Calculated properties

ZrNbO4F (Cc) was studied in HSEsol, where its enthalpy of formation equals -3.26 eV per atom.
tetragonal Ca₂Eu₂In₂N (I4₁/amd, #141) was studied in DFT-r2SCAN, where its shear modulus μ equals 35 GPa and its modulus of elasticity equals 83 GPa.
Within DFT-HSE06, NaGdHgF6 (P3) is found to have a theoretical bandgap of 5.38 eV.
Within DFT-r2SCAN, tetragonal ScNbNi₂Sn₂ (I4̄2d, #122) is found to have an enthalpy of formation of -0.59 eV per atom.
hexagonal Ba₂Ga₃Ge (P6̄m2, #187) was studied in r²SCAN+rVV10, where its average volume per atom equals 27.9 Å³ per atom.
The (100) surface of Ta3Al (Pm-3n) was studied in DFT-r2SCAN, where its surface energy equals 2.47 J m-2.
Within DFT-r2SCAN, orthorhombic Zn₃Te₂Se (Imm2, #44) is found to have an enthalpy of formation of -0.65 eV per atom.
hexagonal GdZnGe (P6₃/mmc, #194) was studied in r²SCAN+rVV10, where its ρ_calc equals 8.05 g/cm^3, its E_compound − E_competing phases equals -68 meV per atom, its atomization energy per atom equals 4.10 eV per atom and its DOS(E_F) equals 0.17 per eV per atom.
LiBeAs (P4/nmm) was studied in DFT-r2SCAN, where its ion-clamped dielectric constant (r²SCAN) equals 8.09.
Within G₀W₀@r²SCAN (with r²SCAN's spin-orbit coupling added), tetragonal Zn₂SnGeP₄ (I4̄, #82) is found to have a theoretical direct bandgap E_g,dir (G0W0 with SOC) of 1.98 eV and a theoretical minimum direct gap minus fundamental gap from G0W0 with spin-orbit coupling of 0.07 eV.
Within r²SCAN+U, LaY7Cr8Te8O48 (P-1) is found to have a net spin moment of 0.00 μB per atom.
Within r²SCAN+rVV10, orthorhombic Y₄CuTe₃ (Cmmm, #65) is found to have an average volume per atom of 27.8 Å³ per atom.